Calculated properties

ordered Sn0.375Ge0.25Si0.375 in P3m1, at 1 GPa by PET-OMat-S (machine-learned potential) (remark: without LO-TO splitting) -> highest optical phonon frequency at Γ 362 1/cm
KFeI4 in P-4 by r2SCAN50 -> computed band gap E_g 5.16 eV